Within HSE06 on r2SCAN geometries, an O atom (bonded to 2 In and 1 Ga at 1.86 to 2.14 Å) (the higher in coupling of 2 such) in amorphous oxide of In and Ga in the atomic ratio 2:1 (quenched sample no. 2, free of defects) (remark: such values missed their lab check; a learned potential made the glass) is found to have a quadrupole coupling C_Q of ¹⁷O of 6.02 MHz.